Calculated properties

Zr3Cu4Ge2 (space group P-62m, no. 189) by RPBE => ΔE_H (RPBE) -0.75 eV
RaRu2Ge2 (space group Fddd), (111) surface by RPBE => ΔE_H (RPBE) -0.783 eV, ΔE_CO* (RPBE) -2.30 eV, ΔE_H* − ΔE_CO* from RPBE 1.52 eV
Ti3O (space group P-31c, no. 163), (11-22) slab by RPBE => ΔE_H (RPBE) -1.13 eV
Pt5P2 (space group C2/c, no. 15), (100) slab by RPBE => ΔE_H (RPBE) -0.16 eV, ΔE_CH3* (RPBE) 0.36 eV, ΔE_H* − ΔE_CH3* from RPBE -0.52 eV